Simulation summary

Calculations on Ni₂PrB₂C [I4/mmm] ((110) biaxial strain, ε = -1.2%) with PBEsol yield an average in-plane normal stress (+ tensile, − compressive) of -4.029 GPa.

Calculations on MnCd₄S₅ [R3m] (-3% (0001) biaxial strain, out-of-plane dimension fixed) with LDA (remark: doubtful) yield an average in-plane normal stress (+ tensile, − compressive) of -5.051 GPa.

Calculations on NbTaC [P3̄m1] ((112̄0) biaxial strain, ε = -1.5%) with optB86b-vdW yield an average in-plane normal stress (+ tensile, − compressive) of -7.636 GPa.

With LDA, we obtain for B2 RuV ((001) biaxial strain, ε = -2%) (remark: doubtful) an average in-plane normal stress (+ tensile, − compressive) of -4.588 GPa.

With PBEsol, we obtain for BaSrZr2O6 [P4/mmm] (+3.6% biaxial strain in the (001) plane) an average in-plane normal stress (+ tensile, − compressive) of 11.07 GPa.

Calculations on In₂S₃ (indium sulfide) [R3̄c] (+3% (112̄0) biaxial strain, out-of-plane dimension fixed) with PBEsol yield an average in-plane normal stress (+ tensile, − compressive) of 4.499 GPa.

Calculations on La2FeAlO6 [R-3] (-0.8% biaxial strain in the (0001) plane) with PBEsol yield an average in-plane normal stress (+ tensile, − compressive) of -2.957 GPa.

Calculations on Cs2AgSbI6 [P4/mmm] (+2.4% biaxial strain in the (100) plane) with WC yield an average in-plane normal stress (+ tensile, − compressive) of 0.823 GPa.

With PBEsol, we obtain for Ga₈In₂As₅Sb₅ [Cm] ((001) biaxial strain, ε = +2%) an average in-plane normal stress (+ tensile, − compressive) of 1.887 GPa.

With rigid-ion Morse (force field), we obtain for GeSiO4 [P21] (-3.6% biaxial strain in the (100) plane) an average in-plane normal stress (+ tensile, − compressive) of -0.323 GPa.

Calculations on Ti₃HfO₈ [C222] (+4.5% (010) biaxial strain, out-of-plane dimension fixed) with PBEsol yield an average in-plane normal stress (+ tensile, − compressive) of 17.26 GPa.

Calculations on SiGe₅N₈ [Pm] ((001) biaxial strain, ε = +1%) with PBE yield an average in-plane normal stress (+ tensile, − compressive) of 3.398 GPa.